With OFR2, we obtain for HfFeIrIn (F-43m) (+1.2% biaxial strain in the (110) plane) a density of states N(E) averaged over approximately EF ± 0.2 eV of 0.237 states/eV per atom, a Fermi-surface average of vF of 2.221 10⁵ m/s, a total energy per atom referenced to zero strain of 4.949 meV/atom and an average in-plane stress (tensile positive) of 4.317 GPa.

With LDA, we obtain for tetragonal NiB (I4_1/amd) a density of states N(E) averaged over approximately EF ± 0.2 eV of 0.561 states/eV per atom and an energy relative to the Cmcm phase of 15.64 meV/atom.

Calculations on BaAu2Ga2 (I4/mmm) with vdW-DF-cx yield a density of states N(E) averaged over approximately EF ± 0.2 eV of 0.572 states/eV per atom.

With MS-B86bl, we obtain for B2 PdCu a density of states N(E) averaged over approximately EF ± 0.2 eV of 1.022 states/eV per atom and a Fermi-surface average of vF of 3.085 10⁵ m/s.

With AM05, we obtain for cubic TiPtCuIn (F-43m) (on the lattice of TiNiCuIn) a density of states N(E) averaged over approximately EF ± 0.2 eV of 0.358 states/eV per atom and a Fermi-surface average of vF of 2.858 10⁵ m/s.

Calculations on Ru5Ga (Cmmm) with HSE06 yield a density of states N(E) averaged over approximately EF ± 0.2 eV of 0.882 states/eV per atom.

Calculations on tetragonal V5RhGa2 (P-4m2) with HSE06 yield a density of states N(E) averaged over approximately EF ± 0.2 eV of 0.218 states/eV per atom.

Calculations on RhAlCu6 (P4/mmm) with PBEsol (remark: doubtful) yield a density of states N(E) averaged over approximately EF ± 0.2 eV of 0.283 states/eV per atom.